Computed values

* V5Se2S6 [C2/m]: DFT-HSE06 computed electronic band gap 0.66 eV
* Ti2Pd6Au [C2/m], 197Au Mössbauer spectrum: DFT-r2SCAN quadrupolar splitting for Au -2.40 mm/s, principal EFG component Vzz at the Au site -22.2 ×10²¹ V/m², electric field gradient asymmetry η at the gold nucleus 0.32
* Sc5Co4Al [P4/mmm]: r2SCAN + spin-orbit coupling magnetocrystalline anisotropy constant -0.0001 MJ/m³, E_MAE 0.00 meV per magnetic atom
* ordered Mg0.5Hg0.5SO4 [C2/m]: DFT-r2SCAN absolute value of the nuclear quadrupole coupling constant of mercury 381 MHz, highest nuclear quadrupole resonance frequency of mercury 194 MHz, electric field gradient asymmetry η at the sulfur nucleus 0.19
* Au6LaCa2 [P6/mmm]: DFT-r2SCAN principal EFG component Vzz at the Au site 28.6 ×10²¹ V/m², electric field gradient asymmetry η at the gold nucleus 0.03, absolute value of the nuclear quadrupole coupling constant of gold 378 MHz, highest nuclear quadrupole resonance frequency of gold 189 MHz
* Al2Ir2CoHf2Mg [P-4m2]: DFT-r2SCAN absolute value of the nuclear quadrupole coupling constant of hafnium 678 MHz, highest nuclear quadrupole resonance frequency of hafnium 137 MHz
* vertical SnS/BiITe heterostructure of monolayers: HSE06 with a spin-orbit shift computed bandgap of BiITe 0.974 eV, computed bandgap of SnS 2.126 eV
* Sn2AuLa5 [Pbam], recoil-free γ-ray resonance absorption by gold-197: DFT-r2SCAN quadrupolar splitting for Au -1.56 mm/s, principal EFG component Vzz at the Au site -14.6 ×10²¹ V/m², electric field gradient asymmetry η at the gold nucleus 0.22